HSE06@PBE predicts that Zn2SSe (P-4m2, No. 115) ((001)-plane biaxial strain: +2%) has a theoretical band gap of 2.40 eV.
DFT (PBEsol) predicts that Fe2Ga (Cmmm, No. 65) has a theoretical band gap of 0.00 eV.
DFT-LDA gives Au4CuIn2Sn (Pmm2) a theoretical band gap of 0.00 eV.
DFT (PBE) predicts that WTi3Si4 (Pmm2, No. 25) (-1.5% uniaxial strain parallel to [001]) has a theoretical band gap of 0.00 eV.
DFT (PBEsol) gives Cd6S5Se (Cm, No. 8) ((001)-plane biaxial strain: +2%) a theoretical band gap of 0.86 eV.
DFT (PBEsol) gives AlB5N6 (P3m1, No. 156) a theoretical band gap of 3.16 eV.
r²SCAN0 gives KCdCl3 (Pm-3m, No. 221) a theoretical band gap of 4.39 eV.
DFT-LDA gives YNbCoAu (Amm2, No. 38) a theoretical band gap of 0.00 eV.